DFT results

When cubic strontium stannate [Pm-3m, cubic] is calculated with r²SCAN, the electronic permittivity by r2SCAN is 3.87.
We ran r²SCAN on Ga2SiTe [I-42d, tetragonal] and found that its electronic permittivity by r2SCAN is 12.31.
We ran r²SCAN on Cs2In4O7 [P-31m, trigonal] and found that its electronic permittivity by r2SCAN is 4.12.
When CsTlCaO3 [Cmcm] is calculated with r²SCAN, the electronic permittivity by r2SCAN is 3.46.
We ran r²SCAN on InLuO3 [R-3, rhombohedral] and found that its electronic permittivity by r2SCAN is 4.13.
When ordered Ga0.5Al0.5P [P-4m2, tetragonal] is calculated with r²SCAN, the electronic permittivity by r2SCAN is 8.33.
We ran r²SCAN on scheelite-type zirconium germanate and found that its electronic permittivity by r2SCAN is 4.54.
When YZrF7 [P21] is calculated with r²SCAN, the electronic permittivity by r2SCAN is 2.22.
We ran r²SCAN on F8In2Zn3 [C2/m, monoclinic] and found that its electronic permittivity by r2SCAN is 2.89.
We ran r²SCAN on O6Si2Sn [C2/c, monoclinic] and found that its electronic permittivity by r2SCAN is 2.90.
We ran r²SCAN on CeHf3O8 [P1, triclinic] and found that its electronic permittivity by r2SCAN is 5.36.
We ran r²SCAN on ordered InAs0.5P0.5 [P-4m2, tetragonal] and found that its electronic permittivity by r2SCAN is 11.03.